First-principles data

When BeHgGeS4 [I-4] is calculated with HSE06, the density ρ is 4.622 g/cm³, the average distance from each atom to its closest neighbor is 2.193 Å, the a is 5.495 Å, the cell parameter along the c axis is 9.768 Å and the mean bond length between the S site and its 3 nearest neighbours is 2.298 Å.